Calculated properties

r2SCAN ΔSCF on r2SCAN+rVV10 geometries gives a C atom (in a molecule with no bond to the surface; bonded to O and 2 C; one of 2 alike) of intact adsorbed 2,2,6,6-tetramethyl-3,5-heptanedione (enol) on hydroxylated α-Al2O3(0001) surface with 15.3 bridging OH groups per nm² (0.73 nm⁻² coverage) (remark: not checked against measurements) an initial-state part of the C 1s shift (relative to C bonded to O and 2 C in gaseous Hthd, a mean over 2 such atoms) of 0.34 eV.
HSE06 ΔSCF on r2SCAN geometries gives N on P's site next to O on P's site in zinc-blende InP (F-43m) (charge -1, atom: In with 1 N at 2.34 Å, 2 P at 2.73 Å and 1 O at 2.91 Å, 2.3 Å from the defect) (remark: such values missed their lab check, which had only other elements; one k-point can split like atoms by about 0.3 eV) a change in indium 3d binding energy from its perfect-crystal value of -0.94 eV.
PBEsol gives the band of the Si-O stretch of OH bonded to Hf and Si (one mode per cell) at the reacting site after the step Hf-O-H* + GaMe3 → Hf-O-GaMe2* + CH4 (earlier: HfCl4 binds at O-H and loses Cl as HCl, then H2O replaces the grafted group's Cl with OH, releasing HCl (three times)) on α-cristobalite SiO2(101) slab bearing 4.9 single silanols (≡Si-OH) per square nanometer of surface (A_cell = 1.6 nm²) (remark: not checked against measurements; the product may have lower forms; rough, from few k-points) a sum of the two in-plane components of the infrared intensity per cell of 170 km/mol.
r²SCAN gives a Ga atom (bonded to 4 O at 1.83 to 1.91 Å) (the higher in coupling of 2 such) in amorphous 2:3:1 indium-gallium-zinc oxide (no defects, quench #5) (remark: such values missed their lab check; a learned potential made the glass) a quadrupole interaction constant C_Q of the ⁷¹Ga nucleus of -14.6 MHz and an EFG asymmetry parameter η of 0.59.
RPBE//r2SCAN+rVV10 gives the ligand transfer F* + AlCl3 → Cl* + AlFCl2, which hands Cl to a top Mg atom (originally bonded to 5 F) on (110)-oriented MgF2 surface (A = 1.58 nm² per surface cell) (remark: not checked against measurements; the ligand ends on another atom) an energy of the separated products relative to the separated reactants of 0.31 eV.
PBEsol ΔSCF on r2SCAN+rVV10 geometries predicts that an O atom (in Cl2MoO2; bonded to Mo) of reacted MoO2Cl2 (inserted into a surface Ge-Ge bond) on (2×1)-reconstructed Ge(100) surface with each dimer atom capped by one H (0.78 nm⁻² coverage) (remark: not checked against measurements; other products may be lower; less sure, as electrons probably drifted into a level that the hole pulls down) has a ΔBE(O 1s) vs. O bonded to Mo in MoO2Cl2(g) of -2.86 eV.
rev-vdW-DF2 gives gaseous Sr(C12H26O6)(hfac)2 (C12H26O6 has SMILES COCCOCCOCCOCCOCCOC) (from the C2/c crystal, 4 f.u. per primitive cell, hypothetical, assumed isostructural with the Ba analogue) an electric dipole moment of 0.52 D and a ⟨Sr–O⟩ of 2.689 angstrom.
r2SCAN+rVV10 predicts that the etch step (*Si)2SiI2 → the surface without it + SiI2(g) (SiI2 leaving; once the site has reacted with 1 HI) on (111)-oriented silicon in which every top surface atom carries one H atom (1.15 nm² slab model) (remark: the saddle may be that of another motion) has a ΔZPE‡ of -0.07 eV.
optB88-vdW//rev-vdW-DF2 predicts that adsorbed CH2CHO on Pt(111) (remark: the same calculation in rev-vdW-DF2 missed its lab check) has a ΔE_form with CH4, H2O and H2 gases as the energy reference of 2.15 eV.
binary-encounter-Bethe (BEB) theory on Hartree-Fock orbitals with an ωB97M-V threshold gives gaseous HfCl2(OMe)2 (name: dichlorodimethoxohafnium) (remark: not checked against measurements) a Maxwellian EII rate coefficient at kT_e = 2 eV of 2.3e-16 m³/s and a Maxwellian EII rate coefficient at kT_e = 3 eV of 2.4e-15 m³/s.
r2SCAN+rVV10//rev-vdW-DF2 gives the reaction NiCp(NO)* → Ni(cyclo[CCHCHCHCH])(NO)* + H* on Ni-terminated δ-Ni2Si(100) (axes b < a < c) precovered with 15.3 Si per nm² (lateral cell area: 1.05 nm²) (remark: the same calculation in rev-vdW-DF2 missed its lab check on clean surfaces' barriers; a lower path, on which other bonds change too, may exist; it binds differently on the clean surface) a coverage-induced shift of the transition-state energy from its clean-surface value, both relative to the gas phase of 1.74 eV.
r2SCAN-D4/SMD//B3LYP-D4 with no outer waters and a literature proton hydration energy predicts that the aqueous half-reaction [Ce(C6H5O7)(H2O)5]⁺ + H2O + e⁻ ⇌ [Ce(C6H5O7)(H2O)6] (ligand, in any protonation state: citrate) (remark: the same calculation in ωB97M-V/SMD missed its lab check; the method's mean absolute error on like measurements is 0.26 V; Ce's f orbital was held fixed, which can move it by several kJ/mol) has an E⁰ vs. standard hydrogen electrode of 0.39 V.
RPBE//r2SCAN+rVV10 gives the etch step ClF3(g) → ClF2 (on a further N) + F (on the site's own Si), with none of the surface's bonds parted (the first reaction of ClF3 near the Si-N back bond of (*N)SiF3; once the site has reacted with 2 HF) on amorphous Si3N4 with 4.3 × 10¹⁴ F/cm² and 4.3 × 10¹⁴ NH/cm² (r(Si–F) 1.57, 1.58 and 1.58 Å, r(Si–N) 1.67 Å in the initial state, 1.16 nm² cell) (remark: r2SCAN+rVV10 missed its lab check on barriers; another bond may react more easily; its edge-sharing tetrahedra may be unusually reactive; one patch of a glass that a learned potential made; one site of one small amorphous model; the product is barely a minimum; the surface is metastable, as it has a lower form) an energy barrier for the reverse reaction of 0.01 eV.
r2SCAN+rVV10 gives a single Ru adatom on monolayer WSe2 under 1.5% of biaxial tension a nearest-neighbor Se distance at the saddle point of the minimum-barrier hop of 2.43 angstrom, an adatom height at the transition state of the easiest hop, relative to the clean surface's outermost atom of 1.80 angstrom, a net Bader charge at the saddle point of the lowest-energy hopping path of 0.21 e and a magnitude of the Hirshfeld atomic spin population N↑ − N↓ of the adatom at the easiest hop's saddle point of 1.80 Bohr magnetons.
optB88-vdW on rev-vdW-DF2 geometries predicts that an ordered monolayer of C6H6O (R-OH → RO* + ½ H2, R = phenyl) on unmodified ruthenium (0001) (coverage 3.97 molecules nm⁻², 2 per surface cell) (remark: not checked against measurements; a ring has leant over, and binds through its carbons) has a grafting energy per molecule from the vapour onto the ungrafted surface (favourable when negative) of -1.62 eV.
HSE06 predicts that an interstitial N atom (N_i) in InGaZnO4 (P2/m) (Ga and Zn ordered in rows, charge 0, spin 1/2, about Cs symmetry, nucleus: O with 1 Zn at 1.99 Å and 3 In at 2.13 to 2.18 Å, 3.84 Å from the atom with the most spin, mean of 2 alike) has an oxygen-17 hyperfine interaction tensor eigenvalue closest to zero of -2.67 MHz, a ¹⁷O principal hyperfine coupling constant (middle by magnitude) of -2.73 MHz, a ¹⁷O principal hyperfine coupling constant (largest in magnitude) of -6.84 MHz and a core-polarization contribution to the ¹⁷O isotropic hyperfine coupling constant of 0.98 MHz.
rev-vdW-DF2//r2SCAN+rVV10 predicts that the reaction Ag(CO)* + CO(g) → Ag(CO)2* at a top Ag atom (originally bonded to 4 Cl) on (100)-oriented AgCl surface (A = 1.81 nm² per surface cell) (remark: not checked against measurements; a state may be metastable; the whole slab distorted, so it may not be the real surface) has a ligand-uptake reaction energy of -0.16 eV.
r2SCAN+rVV10 gives the band of the O-H stretch of weakly hydrogen-bonded OH bonded to two Hf (one mode per cell) at the reacting site after the step O-H* + SiMe3(NMe2) → O-SiMe3* + HNMe2 on OH-terminated amorphous HfO2 (6.7 OH nm⁻²) (A_cell = 1.2 nm²) (remark: such values missed their lab check in r2SCAN+rVV10; one small patch, and a learned potential made the glass; the product may have lower forms) a harmonic frequency of 3802 cm-1 and a ν̃_harm with H replaced by ²H of 2768 cm-1.
RPBE//rev-vdW-DF2 predicts that the reaction SiH3Cl* → SiH2Cl* + H* on Si-terminated NiSi2(111) precovered with 5.2 CH2CHCH2 per nm² (1.15 nm² cell) (remark: not checked against measurements; the surface itself rearranges; the layer has a lower arrangement that the search missed; the search may have missed a lower arrangement of the layer) has a reaction energy relative to isolated adsorbed species, without coadsorbate interactions of 0.12 eV.
r²SCAN gives an O atom (of a hydroxyl; neighbours Ga at 1.89 Å (which has 4 O), Ga at 1.90 Å (4 O); H at 0.991 Å; 0.99 Å from the defect) at interstitial H (charge +1; as a hydroxyl; nearest metals Ga at 2.4 Å, Ga at 2.5 Å, Ga at 2.7 Å, Ga at 3.1 Å and Ga at 3.4 Å) in amorphous GaZnO_x (Ga/Zn = 5/1) (remark: such values missed their lab check; a learned potential made the glass; includes a lasting rearrangement of the glass) a ¹⁷O quadrupole coupling constant (C_Q) of 7.10 MHz and an EFG asymmetry parameter η of 0.47.
HSE06 gives a Pd atom occupying a Mg lattice site (PdMg) in MgO (charge +1, spin 1/2, about D4h symmetry, nucleus: Pd with 6 O at 2.05 to 2.21 Å, part of the defect and with the most spin) (remark: transition-metal guests' couplings missed their lab check; the orbital term is left out, and may be large) a b(¹⁰⁵Pd) [A∥ = a + 2b] of -37.2 MHz.
r²SCAN predicts that an O atom (bonded to 3 In and 1 Zn; 3.15 Å from the defect) at interstitial H (charge +1; as a hydroxyl; nearest metals In at 2.7 Å, In at 2.7 Å, In at 2.9 Å, Zn at 3.1 Å and In at 3.1 Å) in amorphous 10:1:1 indium-gallium-zinc oxide (remark: not checked against measurements; a learned potential made the glass; without the cell's charged background, about 0.2 eV higher per unit of positive charge; with the core hole its sign may differ) has an initial-state contribution to the O 1s binding energy shift from the average over O atoms in the defect-free film of -0.12 eV and an O 1s binding energy shift in the initial-state approximation, relative to the same atom without the defect of -0.01 eV.
B3LYP-D4/C-PCM predicts that the first TS of the aqueous Ga(OH)2(H2O)-PH2 + H3PO4 reaction (Ga-P bond breaking, cluster model of GaP) (2 further explicit waters, etchant at 1 mol/L, a path on which the metal first binds the new group; at this point: Ga-O forms) has a Ga–P distance to the leaving group of 2.315 angstrom, an absolute value of the imaginary frequency of 65 cm-1, a Ga···O distance for the bond being formed of 2.871 angstrom and a ∠(incoming group···central atom–leaving group) of 78 deg.
r2SCAN on r2SCAN+rVV10 geometries gives an F atom (bonded to C, and to Zr of the surface; one of 2 alike) of intact adsorbed octafluorocyclobutane on bare (-111) surface of monoclinic ZrO2 (0.75 nm⁻² coverage) a Bader effective charge of fluorine in the ground state of -0.67 e, an atoms-in-molecules (AIM) charge on F with the core vacancy present and its charge counted of 0.04 e, a Bader electron gain ΔN of the adsorbate in response to core ionization (overestimates the transferred charge) of 0.08 and a range of initial-state F 1s core-level shifts among like atoms (max − min) of 0.17 eV.
r²SCAN predicts that an O atom (bonded to 2 In and 1 Ga; 2.95 Å from the defect) at interstitial H (charge +1; as a hydroxyl; nearest metals Ga at 2.3 Å, Ga at 2.4 Å, In at 2.8 Å, Ga at 3.0 Å and Ga at 3.0 Å) in amorphous InGaO_x (In/Ga = 1/2) (remark: such values missed their lab check; a learned potential made the glass) has a ¹⁷O quadrupole coupling constant (C_Q) of -4.48 MHz and an EFG asymmetry parameter η of 0.89.
HSE06 predicts that a missing Si atom close to the Si2N2O/Si(001) heterointerface (0.9 Å into the Si from interface 2, at a site bonded to 1 N + 1 O + 2 Si, Fermi level at the VBM of Si, against Si) (remark: one site in one model; the carrier is trapped on other atoms nearby; not checked against measurements) has a defect formation energy E_f for q = -1 of 3.48 eV.
PBEsol on HSE06 geometries gives S on N's site next to S on N's site in wurtzite AlN (P63mc) (charge -1, spin 1/2, about Cs symmetry, nucleus: Al with 4 N at 1.86 to 1.89 Å, 4.96 Å from the atom with the most spin, mean of 2 alike) an aluminum-27 nuclear quadrupole coupling eQV_zz/h of -1.49 MHz and a Voronoi atomic spin population ρ of 0.010 electrons.
optB88-vdW//rev-vdW-DF2 gives the reaction Al(CH3)2Cl* → Al(CH3)Cl* + CH3* on Al-terminated γ-TiAl(110) precovered with 3.7 CH3CH(CH3)O per nm² (lateral cell area: 1.37 nm²) (remark: the same calculation in rev-vdW-DF2 missed its lab check on clean surfaces' barriers; the layer rearranges into a higher form than its reference, and a lower one may exist; the search may have missed a lower arrangement of the layer; any barrier to entering the layer is left out; no saddle, as the path falls straight to the products) a maximum energy along the proposed reaction path, relative to the gas-phase reactant of -0.34 eV.
HSE06 predicts that an interstitial Cr atom (Cr_i) in tellurobismuthite (Bi2Te3) (chemical potentials referenced to the elemental phases) (remark: a lower state may be missing; a hybrid suits this metal reservoir poorly; not checked against measurements) has a defect formation energy at mid-gap of -0.11 eV.
r2SCAN+rVV10 gives the reaction Si-N + H2S → Si-SH + H-N of one molecule with one Si-N bond in SiOCN glass (H atomic fraction 11%, model stoichiometry Si40O40N18C10H14) (at the barrier top, for a typical 1.74 Å bond whose attacked Si has 2 O and 2 N neighbours and whose leaving N has 3 Si neighbours at 107° and 124° to the bond) (remark: the glass is a bond-switching model) a distance of the departing nitrogen atom from the attacked silicon atom of 1.95 angstrom, a distance between the attacked Si and the S of the molecule of 2.69 angstrom, a distance between the S of the molecule and the transferred H of 1.83 angstrom and an interatomic distance between the departing N and the migrating H of 1.08 angstrom.
r²SCAN predicts that an O atom (bonded to 1 Ga and 2 Zn at 1.78 to 1.97 Å) in amorphous In-Ga-Zn oxide (In:Ga:Zn = 2:1:3) (defect-free, quenched sample 7) (remark: such values missed their lab check; a learned potential made the glass) has a ¹⁷O quadrupole coupling constant (C_Q) of 5.20 MHz and an EFG asymmetry parameter η of 0.65.
r2SCAN+rVV10 gives the reaction O(g) → O(surface) on O/Pd(111) with 11.4 O atoms nm⁻² adsorbed on the originally clean surface (A = 0.79 nm² per surface cell) (remark: this method missed its lab check; a rebuilt layer, which a real surface needn't reach; its electronic state is in doubt; r2SCAN+rVV10's magnetism here may be an artefact) a mean ΔE_rxn from zero up to this coverage of -3.82 eV.